First-principles data

Q: What does r²SCAN+rVV10 give for a surface O atom (bonded to H and 2 Ti; level with the adsorbate-free surface's top heavy atom) beside reacted acetic acid (split into C2H3O2 (on Ti) and H (on O)) on clean rutile-TiO$_2$(110) slab (coverage 0.87 per nm²) (remark: other products may be lower)?
A: The bond length O-H is 0.96 Å, the shortest bond length O-Ti is 2.02 Å and the longest bond length O-Ti is 2.03 Å.

Q: What does r²SCAN+rVV10 give for an O atom (in a molecule with no bond to the surface; bonded to H and C; accepting 2 H bonds from O, donating an H bond to O) of intact adsorbed tBuOH on amorphous SiO$_2$ surface with OH at an areal density of 4.1 nm⁻² (coverage 0.69 per nm²) (remark: one small patch, and a learned potential made the glass; the surface is metastable, as it has a lower form)?
A: The bond length O-H is 0.97 Å, the bond length O-C is 1.48 Å, the shortest hydrogen-bond length from H to its acceptor (accepted from O) is 1.70 Å, the hydrogen-bond length from H to its acceptor (donated to O) is 2.27 Å and the height above the adsorbate-free surface's top heavy atom is -0.7 Å.

Task: estimate the r²SCAN+rVV10 result for a surface O atom (bonded to H, and to Mo of the adsorbate; donating an H bond to O; 0.9 Å above the adsorbate-free surface's top heavy atom) beside reacted MoCl5 (turned into Cl5HMoO (with OH from the slab, with no bond to the surface)) on hydroxylated α-Al$_2$O$_3$(0001) slab carrying 15.3 bridging OH groups per square nanometer of surface (coverage 0.73 per nm²) (remark: other products may be lower).
Answer: bond length O-H 1.04 Å, bond length O-Mo (to the adsorbate) 1.90 Å and hydrogen-bond length from H to its acceptor (donated to O) 1.56 Å

Q: What does r²SCAN+rVV10 give for a surface O atom (bonded to H and 2 La, and to Hf of the adsorbate; 0.1 Å below the adsorbate-free surface's top heavy atom) beside the adsorbed product of the step O-Hf(C5H5)(NMe2)2* + H2O → O-Hf(C5H5)(NMe2)(OH)* + HNMe2 (earlier: HfCp(NMe2)3 binds at O-H and loses NMe2 as HNMe2) on hydroxylated (0001) surface of hexagonal La$_2$O$_3$ with 10.0 OH groups per nm² (coverage 0.83 per nm²) (remark: one of several forms of this termination; the surface is metastable, as it has a lower form; the product may have lower forms)?
A: The bond length O-H is 0.97 Å, the shortest bond length O-La is 2.56 Å, the longest bond length O-La is 2.63 Å and the bond length O-Hf (to the adsorbate) is 2.29 Å.

Task: estimate the r²SCAN+rVV10 result for an O atom (bonded to H and O, and to Hf of the surface) of intact adsorbed H2O2 on aminated (001)-oriented monoclinic HfO$_2$ with surface densities of 3.8 nm⁻² for bridging NH$_2$ and 3.8 nm⁻² for bridging OH (coverage 0.95 per nm²) (remark: the surface is metastable, as it has a lower form).
Answer: bond length O-H 0.98 Å, bond length O-O 1.47 Å, bond length O-Hf (to the surface) 2.42 Å and height above the adsorbate-free surface's top heavy atom 1.0 Å

Q: What does r²SCAN+rVV10 give for an O atom (bonded to H and C, and to 2 Mo of the surface) of intact adsorbed tBuOH on bare (110)-oriented molybdenum surface (coverage 0.89 per nm²)?
A: The bond length O-H is 0.98 Å, the bond length O-C is 1.51 Å, the shortest bond length O-Mo (to the surface) is 2.36 Å, the longest bond length O-Mo (to the surface) is 2.40 Å and the height above the adsorbate-free surface's top heavy atom is 2.0 Å.

Q: What does r²SCAN+rVV10 give for a surface O atom (bonded to H and Ge, and to In of the adsorbate; 1.1 Å below the adsorbate-free surface's top heavy atom) beside reacted InMe3 (split into C2H6In (on O) and CH3 (on Ge)) on dimerized Ge(100) (2×1) fully covered by OH/H pairs, one per dimer, with the OH groups in line along one side of the row (coverage 0.78 per nm²) (remark: other products may be lower)?
A: The bond length O-H is 0.96 Å, the bond length O-Ge is 2.12 Å and the bond length O-In (to the adsorbate) is 2.15 Å.